With transition-state theory on ωB97M-V//r2SCAN+rVV10, we obtain for the reaction Hf(NMe2)4 → Hf(NMe2)3* + NMe2* (Hf(NMe2)4 = tetrakis(dimethylamido)hafnium) on HfO$_{2}$ (amorphous, 6.7 surface F per nm²) (supercell area 1.19 nm², p$_{gas}$ = 10 Pa) (remark: r2SCAN+rVV10 missed its lab check on sticking probabilities; a lower path may exist; one patch of a glass that a learned potential made; the product can fall back, so it assumes a further step that takes 1 s; the saddle may be that of another motion; the slab has a lower form) a log₁₀ of the net reaction rate per surface site (s⁻¹) at 150 °C, side reactions ignored of -2.0, a log₁₀ of the net reaction rate per surface site (s⁻¹) at 250 °C, side reactions ignored of 1.3, a log₁₀ of the net reaction rate per surface site (s⁻¹) at 350 °C, side reactions ignored of 2.3 and a log₁₀ of the net reaction rate per surface site (s⁻¹) at 450 °C, side reactions ignored of 2.1.